Calculated properties

compound & system & method & average Ca–O bond distance for coordinated carboxy groups [Å] & d$_{avg}$(Ca–OH₂) [Å] & number of hydrogen bonds donated to outer-sphere water molecules & number of H-bonds accepted by the solute from the outer waters \\
\hline
aqueous species Ca(C$_2$H$_3$O$_2$)(H$_2$O)$_6$⁺ & dodecahedral, singlet, ligand bound by 2 carboxyl O; ligand, in any protonation state: acetate & B3LYP-D4/C-PCM with 12 explicit outer waters & 2.508 & 2.489 & 10 & 4 \\